Within GW (G0W0 from PBE), half-Heusler TiCoSb (F-43m) is found to have a calculated VBM–CBM gap of 1.4 eV.
Within HISS, potassium niobium oxide (KNbO<sub>3</sub>) (Amm2) ([001]–[100] shear strain: +2.25%) is found to have a calculated VBM–CBM gap of 4.2 eV.
ordered Mg<sub>0.5</sub>Hg<sub>0.5</sub>S (R3m) (P = 4 GPa) was studied in HSE06, where its calculated VBM–CBM gap equals 1.8 eV.
Within HISS, the Mo-Pd compound Mo<sub>8</sub>Pd (I4/mmm) is found to have a calculated VBM–CBM gap of 0.0 eV.